Q: What does r2SCAN give for the point defect Se(Cl) in H₄MnO₂Cl₂ (space group C2/m) (1 in 8) (remark: not the ground state)?
A: The calculated widest gap in the density of states around E_F is 1.600 eV and the calculated HOMO-LUMO gap is 0.054 eV.

Q: What does r2SCAN give for Sr₂CaSnTe₄ (strontium calcium tin telluride) (space group P2/m)?
A: The average volume per atom is 35.4 Å3/atom.

Task: estimate the HSE06+D3 result for a 2D sheet of HfP₂O₆F₂ (space group P3̄m1) (1 layer).
Answer: calculated energy band gap 6.81 eV

Q: What does r2SCAN give for the point defect P(N) in NH₄At (space group P4̄3m) (1 in 8)?
A: The a-axis lattice constant is 4.486 angstrom, the average distance from the dopant site to its 4 nearest neighbors is 1.410 angstrom and the ΔV/V (per-atom volumes) is 3.323 %.